Calculated properties

Within r2SCAN+U+rVV10, MoBr3 (P63/mcm) (at 300 K) is found to have a cubic anharmonic force as a percentage of the harmonic force at classical thermal displacements of 21, a four-phonon share of heat-carrying phonon scattering in per cent of 27 and a 100 × κ_C/(κ_P + κ_C) of 1. rhombohedral Cs3Ho2Br9 (#167) (at 300 K) was studied in r2SCAN+rVV10, where its cubic anharmonic force as a percentage of the harmonic force at classical thermal displacements equals 24, its four-phonon share of heat-carrying phonon scattering in per cent equals 19 and its 100 × κ_C/(κ_P + κ_C) equals 36. monoclinic CaTiO3 (#14) (at 300 K) was studied in DFT (r2SCAN), where its cubic anharmonic force as a percentage of the harmonic force at classical thermal displacements equals 14, its four-phonon share of heat-carrying phonon scattering in per cent equals 7 and its 100 × κ_C/(κ_P + κ_C) equals 15. tetragonal BaMg2Sb2 (#139) (at 600 K) was studied in r2SCAN+rVV10, where its cubic anharmonic force as a percentage of the harmonic force at classical thermal displacements equals 29, its four-phonon share of heat-carrying phonon scattering in per cent equals 26 and its 100 × κ_C/(κ_P + κ_C) equals 9. Y2MnSe4 (Fd-3m) (at 600 K) was studied in r2SCAN+rVV10, where its cubic anharmonic force as a percentage of the harmonic force at classical thermal displacements equals 28, its four-phonon share of heat-carrying phonon scattering in per cent equals 17 and its 100 × κ_C/(κ_P + κ_C) equals 11. rhombohedral CdI2 (#166) (at 300 K) was studied in r2SCAN+rVV10, where its cubic anharmonic force as a percentage of the harmonic force at classical thermal displacements equals 24, its four-phonon share of heat-carrying phonon scattering in per cent equals 11 and its 100 × κ_C/(κ_P + κ_C) equals 10. antifluorite Mg2Ge (at 300 K) was studied in DFT (r2SCAN), where its cubic anharmonic force as a percentage of the harmonic force at classical thermal displacements equals 20, its four-phonon share of heat-carrying phonon scattering in per cent equals 8 and its 100 × κ_C/(κ_P + κ_C) equals 2. monoclinic Ba2Cu(PO4)2 (#12) (at 300 K) was studied in DFT (r2SCAN), where its cubic anharmonic force as a percentage of the harmonic force at classical thermal displacements equals 14, its four-phonon share of heat-carrying phonon scattering in per cent equals 18 and its 100 × κ_C/(κ_P + κ_C) equals 6. monoclinic Rb2Ti6O13 (#12) (at 300 K) was studied in DFT (r2SCAN), where its cubic anharmonic force as a percentage of the harmonic force at classical thermal displacements equals 14, its four-phonon share of heat-carrying phonon scattering in per cent equals 7 and its 100 × κ_C/(κ_P + κ_C) equals 16. GdScS3 (Pnma) (at 300 K) was studied in DFT (r2SCAN), where its cubic anharmonic force as a percentage of the harmonic force at classical thermal displacements equals 17, its four-phonon share of heat-carrying phonon scattering in per cent equals 16 and its 100 × κ_C/(κ_P + κ_C) equals 14. Within DFT (r2SCAN), orthorhombic Gd2GeB2O8 (#60) (at 600 K) is found to have a cubic anharmonic force as a percentage of the harmonic force at classical thermal displacements of 17, a four-phonon share of heat-carrying phonon scattering in per cent of 7 and a 100 × κ_C/(κ_P + κ_C) of 19. Within DFT (r2SCAN), orthorhombic SiS2 (#33) (at 600 K) is found to have a cubic anharmonic force as a percentage of the harmonic force at classical thermal displacements of 22, a four-phonon share of heat-carrying phonon scattering in per cent of 22 and a 100 × κ_C/(κ_P + κ_C) of 7.